Computed values

## triclinic RbH₂I₃O₉ (P1), element: O, site: O18
BSE on r2SCAN results
depth of the O K edge's first peak under the conduction band by the Bethe-Salpeter equation: 2.3 eV
linear dichroism of the O K edge: 7.49 Mb